Computed values

DFT-PBE gives ZrAs (space group P63/mmc) a mass per unit volume of 6.57 g/cm3, a formation energy with respect to competing phases of 67 meV/atom, a cohesive energy per atom of 5.68 eV atom⁻¹ and a density of states at the Fermi level of 0.61 per eV per atom.
DFT (r2SCAN) predicts that TaCoN2 (space group P6_3/mmc, #194) has a mass per unit volume of 11.14 g/cm3, a cohesive energy per atom of 6.16 eV atom⁻¹ and a density of states at the Fermi level of 0.207 per eV per atom.